Simulation summary

formula  case  method  remark  result
gas-phase reaction BH2(NH2) → BH(NH2) + H  -  PBE0-D3(BJ)  not checked against measurements  bond dissociation enthalpy at 298 K 425.9 kJ/mol; reaction entropy at 298 K and 1 bar 122 J/(mol K)
gas-phase reaction BiH2(NHMe) → BiH2 + NHMe  -  ωB97M-V//PBE0-D3(BJ)  not checked against measurements  bond dissociation enthalpy at 298 K 184.4 kJ/mol; Gibbs energy of reaction at 298 K and 1 bar 136 kJ/mol; Gibbs energy of reaction at 500 K and 1 bar 103 kJ/mol; Gibbs energy of reaction at 700 K and 1 bar 71 kJ/mol
gas-phase reaction Cu(acac)(CO) → Cu(acac) + CO  acac: acetylacetonato  PBE0-D3(BJ)  this method missed its lab check  bond dissociation enthalpy at 298 K 160.2 kJ/mol; reaction entropy at 298 K and 1 bar 147 J/(mol K)
gas-phase reaction SiH2(NH3) → SiH2 + NH3  -  ωB97M-V//PBE0-D3(BJ)  not checked against measurements  bond dissociation enthalpy at 298 K 109.5 kJ/mol; Gibbs energy of reaction at 298 K and 1 bar 70 kJ/mol; Gibbs energy of reaction at 500 K and 1 bar 43 kJ/mol; Gibbs energy of reaction at 700 K and 1 bar 16 kJ/mol
the gas-phase reaction GaCl2(OiPr) → GaCl(OiPr) + Cl  -  r2SCAN-D4//PBE0-D3(BJ)  not checked against measurements  bond dissociation enthalpy at 298 K 402.3 kJ/mol
gas-phase reaction Y(SMe)3 → Y(SMe)2 + SMe  -  ωB97M(2)//PBE0-D3(BJ)  not checked against measurements  bond dissociation enthalpy at 298 K 366.9 kJ/mol
gas-phase reaction Ir(allyl)(chd) → Ir(allyl) + chd  chd: 1,3-cyclohexadiene  r2SCAN-D4//PBE0-D3(BJ)  not checked against measurements  bond dissociation enthalpy at 298 K 327.3 kJ/mol
gas-phase reaction LaCl2(NHtBu) → LaCl2 + NHtBu  -  ωB97M(2)//PBE0-D3(BJ)  not checked against measurements  bond dissociation enthalpy at 298 K 396.7 kJ/mol
gas-phase reaction In(SiH3)Cl2 → In(SiH3)Cl + Cl  -  ωB97M(2)//PBE0-D3(BJ)  not checked against measurements  bond dissociation enthalpy at 298 K 384.5 kJ/mol
gas-phase reaction Ba(dmap)2 → Ba(dmap) + dmap  dmap: 1-dimethylamino-2-propoxo  r2SCAN-D4//PBE0-D3(BJ)  not checked against measurements  bond dissociation enthalpy at 298 K 394.1 kJ/mol
the gas-phase reaction TaF2Cl3 → TaF2Cl2 + Cl  -  r2SCAN-D4//PBE0-D3(BJ)  -  bond dissociation enthalpy at 298 K 401.2 kJ/mol
gas-phase reaction TeCl(NCO) → TeCl + NCO  -  ωB97M-V//PBE0-D3(BJ)  not checked against measurements; spin-orbit coupling is treated only roughly  bond dissociation enthalpy at 298 K 237.1 kJ/mol; Gibbs energy of reaction at 298 K and 1 bar 198 kJ/mol; Gibbs energy of reaction at 500 K and 1 bar 170 kJ/mol; Gibbs energy of reaction at 700 K and 1 bar 142 kJ/mol
gas-phase reaction GaH2(SiH3) → GaH2 + SiH3  -  r2SCAN-D4//PBE0-D3(BJ)  not checked against measurements  bond dissociation enthalpy at 298 K 270.5 kJ/mol
gas-phase reaction Si(OMe)3(Me-amd) → Si(OMe)3 + Me-amd  Me-amd: N,N'-dimethylacetamidinato  ωB97M-V//PBE0-D3(BJ)  not checked against measurements  bond dissociation enthalpy at 298 K 440.1 kJ/mol; Gibbs energy of reaction at 298 K and 1 bar 378 kJ/mol; Gibbs energy of reaction at 500 K and 1 bar 334 kJ/mol; Gibbs energy of reaction at 700 K and 1 bar 292 kJ/mol
gas-phase reaction WCl5(OiPr) → WCl4(OiPr) + Cl  -  CCSD(T)//PBE0-D3(BJ)  -  bond dissociation enthalpy at 298 K 216.9 kJ/mol
gas-phase reaction Ni(vtms)(CO)3 → Ni(vtms)(CO)2 + CO  vtms: vinyltrimethylsilane  r2SCAN-D4//PBE0-D3(BJ)  this method missed its lab check  bond dissociation enthalpy at 298 K 91.7 kJ/mol